DFT results

crystal  system  method  remark  result
O interstitial near the amorphous SiO2/amorphous InGaZnO4 interface  1.8 Å into the amorphous InGaZnO4 from interface 1, bonded to 1 In + 1 Si + 1 Zn at charge +2, bonded to 1 In + 1 Si + 1 Zn at charge -2  HSE06  one site in one model; the defect moves or rebonds away from this site; not converged with the cell's size; this method missed its lab check  thermodynamic charge-state transition energy (+1/0) measured from the valence band top of amorphous InGaZnO4 1.65 eV; (+1/0) charge transition level below the CBM of amorphous InGaZnO4 0.97 eV; thermodynamic charge-state transition energy (+1/0) measured from the valence band top of amorphous SiO2 2.06 eV; (+1/0) charge transition level below the CBM of amorphous SiO2 5.42 eV
near-interface oxygen vacancy in a-Al2O3/a-InGaZnO4  depth in a-Al2O3 = 0.4 Å, relative to interface 2  TASK  one site in one model; one charge is only metastable; the defect moves or rebonds away from this site; an unsure charge correction; a lower structure may be missing; the same calculation in HSE06 missed its lab check  thermodynamic charge-state transition energy (+2/+1) measured from the valence band top of amorphous InGaZnO4 4.74 eV